Task: estimate the r2SCAN meta-GGA result for an isolated Ni impurity in Ti4BN2 [Cmcm] (remark: it replaces B).
Answer: solution energy at the solubility limit 0.44 eV and volume change of the host lattice 6.0 Å³ per solute atom

Q: What does r2SCAN+U give for the (311) surface plane of CdFe2O4 spinel ferrite (outermost layer half a layer of O, subsurface O, from the bulk band edges)?
A: The ionisation energy is 5.86 eV.

Task: estimate the r2SCAN+rVV10 result for a configurationally random alloy of Pb0.486Ge0.514Te [Fm-3m] (remark: The cell didn't keep the structure that is given, since the atoms of one kind of site moved 0.15 Å together, so its values are those of a distorted form).
Answer: volume 31.1 Å^3/atom

Q: What does r2SCAN meta-GGA give for the (110) surface plane of Y4ScRh5 [P4/mmm] (outermost layer Y4ScRh5, subsurface Y4ScRh5)?
A: The displacement of surface yttrium atoms away from the middle of the slab is 0.17 Å and the displacement of surface scandium atoms away from the middle of the slab is -0.28 Å.

Task: estimate the r2SCAN with HSE06 band edges result for a missing barium atom in BaAl4S7 [Pmn2_1] (at the chemical potential limit most favorable to the defect) (remark: further charges may be stable).
Answer: formation energy ΔE_f with the Fermi level at the center of the bandgap 0.04 eV

Q: What does r2SCAN+U give for the (001) surface plane of Ni4Nb2O9 [Pbcn] (outermost layer half a layer of Ni, subsurface O, from the bulk band edges)?
A: The ionisation energy is 4.76 eV.

Q: What does HSE06 hybrid DFT give for a carbon-for-oxygen substitution adjacent to a sulfur-for-oxygen substitution in monoclinic HfO2 (remark: a level of C_O–S_O may be missing)?
A: The ε(2+/1+) − E_v is 2.64 eV, the E_c − ε(2+/1+) is 3.05 eV, the ε(1+/0) − E_v is 3.03 eV, the E_c − ε(1+/0) is 2.65 eV, the ε(0/2-) − E_v is 3.83 eV and the E_c − ε(0/2-) is 1.86 eV.

Q: What does r2SCAN with HSE06 band edges give for the sulfur self-interstitial in MgZnS2 [Pmc2_1] (at the chemical potential limit most favorable to the defect)?
A: The formation energy ΔE_f with the Fermi level at the center of the bandgap is 1.24 eV.

Task: estimate the r2SCAN+rVV10 with HSE06 band edges result for a lanthanum-for-barium substitution in Ba3In2P4 [C2/c] (4e (0, 0.1, 0.25), under optimal growth conditions for forming this defect).
Answer: formation energy ΔE_f with the Fermi level at the center of the bandgap 0.44 eV

Task: estimate the r2SCAN meta-GGA result for the (100) surface of SrMg2MnN4 [Pmn21] (ending in half a plane of N over Mg and, on the other side, ending in half a plane of N over SrMnN2).
Answer: averaged surface energy E_surf 1.43 J/m2 and tensile surface stress averaged over both faces and all in-plane directions 0.8 N/m

Task: estimate the r2SCAN meta-GGA result for the (101) surface of Na2Mg2NiH6 [Pnma] (ending in Na over 2 H (out of NaH2), Na, Na (out of NaH2) and NaH3, from the bulk band edges).
Answer: electron affinity 0.70 eV

Task: estimate the r2SCAN with HSE06 band edges result for Sn on Ga's site in Ga(IO3)3 [P63] (in equilibrium with the phases into which the crystal would decompose) (remark: further charges may be stable).
Answer: E_f(q = +1, E_F = E_VBM) -1.36 eV

Q: What does r2SCAN meta-GGA give for the (001) surface plane of NiSbTe [Pmn2_1] (outermost layer Sb, subsurface Ni and, on the other side, outermost layer Te, subsurface Ni)?
A: The averaged surface energy E_surf is 0.50 J/m2 and the tensile surface stress averaged over both faces and all in-plane directions is 1.9 N/m.

Task: estimate the r2SCAN meta-GGA result for the (101) surface of ScMg2Rh [I4/mmm] (ending in half a plane of Mg over Sc).
Answer: vacuum work function 3.45 eV

Q: What does HSE06 hybrid DFT give for a zirconium-for-indium substitution adjacent to an interstitial fluorine atom in bixbyite In2O3?
A: The net magnetic moment of the defect with charge +1 is 1 μB and the net magnetic moment of the defect with charge 0 is 0 μB.

Task: estimate the r2SCAN+rVV10 with HSE06 band edges result for a vanadium-for-zirconium substitution in ZrS2 [P6_3mc].
Answer: ε(1+/0) − E_v 0.38 eV, E_c − ε(1+/0) 1.41 eV, ε(0/1-) − E_v 0.83 eV and E_c − ε(0/1-) 0.96 eV

Q: What does r2SCAN+rVV10 with HSE06 band edges give for an antimony-for-tellurium substitution in ZnMoTeO6 [P2_12_12] (at the chemical potential limit most favorable to the defect)?
A: The formation energy ΔE_f with the Fermi level at the center of the bandgap is 1.35 eV.

Q: What does r2SCAN+rVV10 give for Ge3Te4 [R-3m]?
A: The calculated band gap is 0.00 eV.

Task: estimate the r2SCAN with HSE06 band edges result for a fluorine-for-oxygen substitution in ZnGaON [Pca2_1].
Answer: ε(1+/0) − E_v 2.65 eV and E_c − ε(1+/0) 0.03 eV

Task: estimate the r2SCAN+rVV10 with HSE06 band edges result for arsenic on the selenium site in As2Se3 [P-1] (Wyckoff 2i, x = 0.23, y = 0.38, z = 0.24, growth conditions giving the defect its lowest formation energy).
Answer: formation energy ΔE_f with the Fermi level at the center of the bandgap 0.98 eV

Q: What does r2SCAN with HSE06 band edges give for a carbon-for-nitrogen substitution in pseudowollastonite-type YSiO2N [C2/c] (8f site at (0.04, 0.05, 0.87)) (remark: By its imaginary polar vibration the perfect crystal would distort at 0 K, and these numbers are for the undistorted form)?
A: The number of unpaired electrons (q = +3) is 0.00, the number of unpaired electrons (q = +2) is 1, the number of unpaired electrons (q = +1) is 0.00, the number of unpaired electrons (q = 0) is 1 and the number of unpaired electrons (q = -1) is 0.00.

Q: What does r2SCAN meta-GGA give for the (10-2) surface plane of SrAlNbO5 [C2/c] (outermost layer 2 O, subsurface SrAlNbO)?
A: The filled surface-state position with respect to the VB maximum is 0.38 eV and the direction-averaged surface stress (tensile positive) is -0.7 N/m.

Task: estimate the DD-RSH-CAM result for an indium-for-silicon substitution in Ir3Si5 [P2_1/c] (4e site (0.45, 0.22, 0.31)).
Answer: ε(0/1-) − E_v 0.01 eV and E_c − ε(0/1-) 1.30 eV

Task: estimate the HSE06 hybrid DFT result for the (010) surface plane of BiMnVO5 [P-1] (outermost layer O, subsurface V, from the bulk band edges).
Answer: ionisation energy 7.60 eV

Task: estimate the r2SCAN meta-GGA result for the (11-20) surface plane of La3MnGaS7 [P6_3] (outermost layer La, subsurface LaS2).
Answer: E_surf 0.78 J/m2

Q: What does r2SCAN+rVV10 with HSE06 band edges give for tellurium on the zinc site in Cd3ZnTe4 [P-43m]?
A: The zero-phonon transition energy for electron capture by the q = +1 defect is 1.28 eV, the lattice reorganization energy λ (e⁻ capture, initial q = +1) is 0.41 eV, the mean energy of the phonons coupled to electron capture by a center of charge +1 is 14 meV, the classical NMP barrier (e⁻ capture, initial charge state +1) is 0.47 eV, the E_em (radiative e⁻ capture, initial charge +1) is 0.87 eV and the emission bandwidth at 300 K for electron capture by a center of charge +1 is 0.35 eV.

Q: What does HSE06 hybrid DFT give for a missing sulfur atom in MgAl2S4 [R-3m] (remark: further charges may be stable)?
A: The ε(2+/0) − E_v is 1.31 eV and the E_c − ε(2+/0) is 1.67 eV.

Q: What does HSE06 hybrid DFT give for a silicon-for-gallium substitution adjacent to a tin-for-gallium substitution in GaN?
A: The binding energy E_b for Fermi level at the valence band maximum (positive means attraction) is -0.42 eV, the binding energy E_b for Fermi level in the middle of the gap (positive means attraction) is -0.42 eV, the binding energy E_b for Fermi level at the conduction band minimum (positive means attraction) is -0.42 eV and the binding energy E_b for neutral defects (positive means attraction) is -0.42 eV.

Q: What does r2SCAN meta-GGA give for the (0001) surface plane of ScFe6Sn6 [P6/mmm] (outermost layer half a layer of Sn, subsurface Sn)?
A: The vacuum work function is 4.74 eV.

Task: estimate the r2SCAN with HSE06 band edges result for an aluminum-for-titanium substitution in KTP-type RbTiO(PO4) (on the 4a site, fractional coordinates 0.25, 0.76, 0.82).
Answer: zero-phonon transition energy for electron capture by the q = 0 defect 3.45 eV, lattice reorganization energy λ (e⁻ capture, initial q = 0) 1.58 eV, mean energy of the phonons coupled to electron capture by a center of charge 0 69 meV, lower bound on the HR factor for electron capture at charge 0 22.8, classical NMP barrier (e⁻ capture, initial charge state 0) 0.55 eV and E_em (radiative e⁻ capture, initial charge 0) 1.87 eV

Task: estimate the HSE06 hybrid DFT result for a chlorine-for-oxygen substitution in orthorhombic LaYO3 (8d site (0.19, 0.57, 0.69)) (remark: further charges may be stable).
Answer: spectral width of the emission at T = 300 K (h⁺ capture, initial q = 0) 0.68 eV

Q: What does r2SCAN with HSE06 band edges give for a chlorine-for-oxygen substitution in AgAlO2 [Pna2_1] (Wyckoff 4a, (x, y, z) = (0.12, 0.17, 0.44), μ_i fixed by the compound's decomposition products)?
A: The E_f(q = +1, E_F = E_VBM) is 1.32 eV and the E_f(q = 0, E_F = E_VBM) is 3.64 eV.